r2SCANh run on magnesium metasilicate ilmenite, tantalum on the magnesium site, on 1 of 8 sublattice sites finished: calculated largest eigenvalue gap in the neighborhood of the Fermi level = 4.791 eV, calculated energy of the lowest unoccupied state relative to the highest occupied state = 2.589 eV, total spin magnetic moment of the cell = 3 Bohr magnetons, max. atomic spin moment ms = 1.994 Bohr magnetons [observed: undoped MgSiO3 (enstatite, Pbca): band gap = 8.8 eV (300 K, normal-incidence specular reflectance)]